First-principles data

Task: estimate the r²SCAN result for Sc2GeSe in C2/m.
Answer: volume 20.9 Å³ per atom

Q: What does GGA-PBEsol give for AlCuBaSi2 in I-4m2 (uniaxial [001] strain of +1.6%, laterally clamped)?
A: The density of states within about 0.2 eV of the Fermi level is 0.258 states/eV per atom, the energy relative to the unstrained cell is 2.095 meV/atom and the uniaxial stress, positive in tension is 2.023 GPa.

Q: What does SevenNet-l3i5 (machine-learned potential) give for D022 Pd3V in I4/mmm (sheared by +4.5% between the [100] and [001] axes)?
A: The lowest optical phonon at the zone centre (negative if imaginary) is 105.8 cm⁻¹.

Task: estimate the r2SCAN+SOC result for GaIn2AgF6 in P-3m1.
Answer: volume 18.1 Å³ per atom

Q: What does r²SCAN give for CuNb4 in Fmmm?
A: The density is 8.601 g/cm³, the mean distance to the nearest neighbour is 2.714 Å, the lattice constant a is 3.424 Å, the lattice constant b is 4.310 Å, the lattice constant c is 22.77 Å and the mean distance from the Cu site to its 12 nearest neighbours is 2.811 Å.

Q: What does PET-OMat-S (machine-learned potential) give for Cu3CsS2 in C2/m (with the lattice vectors of TlCu3S2) (remark: without LO-TO splitting)?
A: The highest zone-center phonon is 323 cm⁻¹.

Q: What does AM05 give for PdPt in I41/amd?
A: The density of states within about 0.2 eV of the Fermi level is 1.906 states/eV per atom, the mean Fermi velocity is 2.918 10⁵ m/s and the energy relative to the CuPt type structure is 14.40 meV/atom.

Task: estimate the r²SCAN result for OsSi4P4 in P1.
Answer: longest distance from P to its first shell of neighbours 2.456 Å